CaCo<sub>4</sub>Cu<sub>3</sub>O<sub>12</sub> (Im-3, #204), substitutional Ni impurity at the Co site (Ni<sub>Co</sub>), 1 of 8 replaced | HSE06 | total magnetization of the cell 5 Bohr magnetons | largest local spin magnetic moment μ<sub>spin</sub> 1.604 Bohr magnetons
Al<sub>3</sub>AsP<sub>2</sub> (Cc, #9) | PBEsol | V/N 21.2 Å³ per atom